First-principles data

## Sn2HfZrO6 (space group Fm-3m, no. 225)
DFT-PBE results
directionally averaged hole effective mass (harmonic mean): 0.390 m0

## ordered AlP0.5As0.5 (space group P213, no. 198)
DFT-PBEsol results
directionally averaged hole effective mass (harmonic mean): 0.193 m0

## LiCuHgI4 (space group P222, no. 16)
DFT-PBE results
directionally averaged hole effective mass (harmonic mean): 0.796 m0
GH: 6.35 GPa
Young's modulus E in the Hill approximation: 16.44 GPa

## Hf3S4Se2, 2D form, biaxially strained in plane by -0.75%
WC results
directionally averaged hole effective mass (harmonic mean): 0.203 m0

## ordered Mg0.25Zn0.75O (space group Amm2, no. 38), (010) biaxial strain, ε = -2.4%
DFT-PBEsol results
directionally averaged hole effective mass (harmonic mean): 0.619 m0
strain-induced change in total energy: 9.678 meV atom⁻¹
avg. in-plane stress (+ = tension): -5.155 GPa

## LuAlO3 (space group R3c, no. 161), (0001) biaxial strain, ε = +1.6%
DFT (LDA) results
directionally averaged hole effective mass (harmonic mean): 0.880 m0
strain-induced change in total energy: 7.540 meV atom⁻¹
avg. in-plane stress (+ = tension): 7.845 GPa

## LaYTa2O8 (space group P2, no. 3), ε_biax = +2.4% in the (001) plane, all other strains zero
DFT-PBE results
remark: doubtful
directionally averaged hole effective mass (harmonic mean): 3.175 m0

## Mg2SnGeO6 (space group R3, no. 146), -1% [11-20] uniaxial strain
DFT-PBE results
remark: doubtful
directionally averaged hole effective mass (harmonic mean): 1.877 m0

## Na2TaNbO6 (space group P4/mmm, no. 123), +2.25% shear deformation between [001] and [100]
DFT-PBE results
remark: doubtful
directionally averaged hole effective mass (harmonic mean): 1.633 m0

## ordered Ge0.2Si0.8C (space group R3m, no. 160)
SCAN results
directionally averaged hole effective mass (harmonic mean): 0.490 m0

## Mg2Cd2CaZnSe6 (space group Cm)
r²SCAN+D3(BJ)-ATM results
directionally averaged hole effective mass (harmonic mean): 0.586 m0

## K3Cl2Br (space group P-3m1, no. 164), ε_biax = +2% in the (0001) plane, all other strains zero
SCAN results
directionally averaged hole effective mass (harmonic mean): 1.512 m0

## SnO (space group Pmn21)
r²SCAN+rVV10 results
directionally averaged hole effective mass (harmonic mean): 0.727 m0

## MgCdZnS3 (space group P3m1, no. 156)
DFT-PBEsol results
directionally averaged hole effective mass (harmonic mean): 0.466 m0
GH: 21.11 GPa
Young's modulus E in the Hill approximation: 57.11 GPa
elastic constant C11: 98.44 GPa
elastic constant C12: 49.18 GPa

## PbSnO2 (space group Cmc21, no. 36), 3 GPa
DFT (LDA) results
directionally averaged hole effective mass (harmonic mean): 1.583 m0

## Cu2ZrWO6 (space group R-3, no. 148)
DFT-PBEsol results
remark: doubtful
directionally averaged hole effective mass (harmonic mean): 2.227 m0